1. LiScIr4O8 in F-43m: r2SCAN calculated smallest direct gap 1.704 eV
2. rock-salt KCl in Fm-3m: HSE06@PBE calculated smallest direct gap 6.524 eV [experiment: band gap = 8.4 eV (rocksalt)]
3. BiSb3Se3Te3, sheet: PBEsol calculated smallest direct gap 0.889 eV
4. KNO3-IV, +1% equibiaxial strain in (001): HSE06@PBE calculated smallest direct gap 5.018 eV